gaseous MgO, name: magnesium monoxide
functional: G0W0@ωB97X-D3(BJ)//ωB97X-D3(BJ)
remark: not checked against measurements; spin-contaminated
binding energy of occupied level 8 (counted from the highest, with levels of like energy grouped): 28.3 eV

monoclinic ZrO₂, substitutional Sr on the Zr site (Sr_Zr), overall spin moment 0 μB when the defect charge is 0, 1 μB when it is -1, metastable arrangement when it is -1
functional: HISS
remark: one charge is never the lowest (negative U); such values missed their lab check
relaxation energy (charge -1, from the geometry of charge 0): 4.02 eV

non-crystalline In–Ga–Zn oxide with [In]:[Ga]:[Zn] = 2:1:2, O atom (bonded to 2 Ga and 1 Zn; 1.76 Å from the defect) at an O vacancy holding two H (charge +2; as one H on metal and a hydroxyl; the missing O was bonded to 1 In, 1 Ga and 1 Zn; nearest metals Ga at 1.7 Å, In at 2.3 Å, Zn at 2.4 Å, In at 3.3 Å and Zn at 3.4 Å)
functional: LAK on r²SCAN geometries
remark: such values missed their lab check; a learned potential made the glass
quadrupole coupling C_Q of ¹⁷O: 3.18 MHz

aqueous cleavage of the Si-O bond of Si(OH)2-O in the ring Si(OH)2O(SiH2O) (a cluster model of strained SiO2) by OH⁻ with N(CH3)4⁺, microsolvated by 3 additional H2O, c(preassociated etchant) = 1 mol/L, associative path
functional: ωB97M-V/C-PCM//B3LYP-D4
remark: this method missed its lab check
Gibbs energy of the reactant complex relative to the separated reactants (25 °C): -42.6 kJ/mol
Gibbs energy of the first transition state relative to the separated reactants (Si-O forms and 2 H transfers, 25 °C): -2.1 kJ/mol
Gibbs energy of the intermediate relative to the separated reactants (adduct, 25 °C): -70.8 kJ/mol
Gibbs energy of the second transition state relative to the separated reactants (Si-O breaks, 25 °C): -61.1 kJ/mol
Gibbs energy of the product complex relative to the separated reactants (25 °C): -137.3 kJ/mol

polar orthorhombic (Pca21) Hf0.5Zr0.5O2 with Zn on 3.12% of the cation sites and compensating vacancies on 1.56% of the O sites, (111) film at 0% biaxial strain, one quasi-random Zr16Hf15ZnO63 cell, lowest unconstrained path found for polarization reversal in 32 formula units
functional: HSE06 on r²SCAN+rVV10 geometries
remark: not checked against measurements
switching barrier: 38.0 meV per formula unit

amorphous In-Ga oxide (In:Ga = 2:1), O atom (bonded to 3 In and 1 Ga at 2.12 to 2.34 Å), defect-free, quenched sample 3
functional: HSE06 on r²SCAN geometries
remark: such values missed their lab check; a learned potential made the glass
quadrupole coupling C_Q of ¹⁷O: -1.36 MHz

cleavage of the Si–O bond by HF in water for the SiF₃-OSi(OH)₃ cluster model of SiO₂, 1 further explicit water, etchant at 1 mol/L, associative path
functional: PBE0-D3(BJ)/SMD//B3LYP-D4
remark: this method missed its lab check
Gibbs energy of the reactant complex relative to the separated reactants (25 °C): 21.3 kJ/mol
Gibbs energy of the first transition state relative to the separated reactants (Si-F forms and H transfer, 25 °C): 33.8 kJ/mol
Gibbs energy of the first intermediate relative to the separated reactants (adduct, 25 °C): 23.4 kJ/mol
Gibbs energy of the second transition state relative to the separated reactants (H transfer, 25 °C): 28.9 kJ/mol
Gibbs energy of the product complex relative to the separated reactants (25 °C): 31.5 kJ/mol

α-Al₂O₃, Zn–H defect pair (Zn_Al–Hᵢ), spin magnetic moments of 1 and 0 μB in charge states -1 and -2, respectively
functional: HSE
remark: one charge is never the lowest (negative U); the pair isn't bound at some charges; such values missed their lab check
emission width at 0 K (hole capture at charge -2): 0.77 eV

a 4-atom Ru cluster on Si(111), with one CH3 on each top Si atom
functional: r²SCAN+rVV10
remark: this method missed its lab check; reactions weren't searched for, so a lower one may exist
energy of a form that breaks surface bonds, relative to the lowest intact form: 0.44 eV

a free-standing (-111) film of 6 cation layers cut from monoclinic (P21/c) ZrO2, bare, doped with 1 Sn for Zr per 44 Å² cell, dopants in the middle layers
functional: r²SCAN+rVV10
remark: not checked against measurements
mean change on doping in the bond vectors of cation layer 1 (counted from the surface, mean of both faces): 0.01 Å
mean change on doping in the bond vectors of cation layer 2 (counted from the surface, mean of both faces): 0.01 Å
mean change on doping in the bond vectors of cation layer 3 (counted from the surface, mean of both faces): 0.03 Å

ordered AlSb₀.₇₅As₀.₂₅ (space group No. 215), N at an interstitial site (Nᵢ), alloy with an ordered atomic arrangement
functional: r²SCAN+rVV10 with HSE06 band edges
remark: a lower state may be missing; spin-orbit coupling matters here, and is left out
transition level above valence band (+1/0): 0.29 eV
transition level below conduction band (+1/0): 1.13 eV
transition level above valence band (0/-1): 0.98 eV
transition level below conduction band (0/-1): 0.45 eV
transition level above valence band (-1/-3): 1.06 eV
transition level below conduction band (-1/-3): 0.36 eV

gaseous ZrF4(AsH3)⁻, doublet, in loosely held pieces, anion of: (arsine)tetrafluorozirconium
functional: ωB97X-D3(BJ)
Hirshfeld charge on the Zr atom: 0.50 e
least positive Hirshfeld charge on one F atom: -0.36 e
most positive Hirshfeld charge on one F atom: -0.33 e
Hirshfeld spin population on the Zr atom: 0.91
Hirshfeld spin population on each F atom: 0.02

Al₀.₇₅Sc₀.₂₅N (wurtzite), Zn content 2.08% and Zr content 2.08% of cation sites, no applied stress, one quasirandom Al₃₄Sc₁₂ZrZnN₄₈ supercell, single-domain homogeneous reversal by way of the h-BN-type structure
functional: r²SCAN+rVV10
remark: this method missed its lab check; real films switch at far lower fields
intrinsic coercive field from the path's steepest slope (forward): 16.7 MV/cm
intrinsic coercive field from the path's steepest slope (backward): 15.7 MV/cm

planar defect with a translation vector near [0.65 -0.62 0.57] derived from the (2 3 1) anti-phase boundary of shift 1/2[1 1̄ 1] in OsAl with the CsCl structure
functional: r²SCAN + Landauer transport
remark: this method missed its lab check on pure metals' clean boundaries; it slid to another displacement vector as it relaxed
specific resistance: 1.38 fΩ m²
mean electron reflection probability: 65.2 %
Landauer conductance per area: 0.4739 ×10¹⁵ S/m²

alpha-cristobalite SiO₂ (101) surface, single silanol coverage 4.9 /nm², reaction O-Mg(C5H5)* + O3 → O-Mg(C5H5O3)* (oxidant's insertion; following O-H* + MgCp2 → O-Mg(C5H5)* + CpH; the grafted Mg is bonded to one O and one OH of the surface), lateral cell area of 1.63 nm²
functional: HSE06-D3(BJ)//r²SCAN+rVV10
remark: not checked against measurements
adsorption energy before reaction (negative if bound): -0.10 eV
reaction energy (from the separated reactants to the product, at the best site found): -1.53 eV

fluorinated (1̄11) surface of monoclinic HfO₂ with 18.3 F atoms per nm², C atom (bonded to H, 2 C and Mg; C-C 1.39 to 1.49 Å, C-Mg 2.28 Å) of intact adsorbed MgCp2, surface coverage 0.76 nm⁻²
functional: HSE06 ΔSCF on r²SCAN+rVV10 geometries
remark: not checked against measurements; the surface is metastable, as it has a lower form; partly dissociated, with a bond stretched by over 18%; a bond of the surface opens
core-level C 1s binding-energy shift (relative to C bonded to H, 2 C and Mg in gaseous MgCp2): 1.12 eV